Crystal; Space group; Functional; Remark; Result
monoclinic Sr2ZnTeO6; P21/c; r2SCAN; -; volume 12.6 Å³/atom
CaTa4O11; P6322; r2SCAN; -; bulk modulus B 189 GPa
orthorhombic V5GaC2; Immm; r²SCANh; -; volume 11.2 Å³/atom
(1 0 1) monoclinic Sc12Al11AsN24 surface; Pm; r2SCAN; may be polar; surface energy γ 1.63 J m⁻²
tetragonal Pd2MnAl; I4/mmm; PBEsol; the magnetic order is undecided; magnetic moment 0.00 μB/atom
monoclinic Li2Ga7; Cm; HSE06; -; theoretical band-gap energy 0.33 eV
tetragonal Nb2CrB2; P4/mbm; r2SCAN; -; "modulus of elasticity in shear 201 GPa; Young's modulus 483 GPa"
orthorhombic RbNd2CuS4; Cmcm; r²SCAN+rVV10, without spin-orbit coupling, over all directions; -; average electron effective mass 0.63 m_0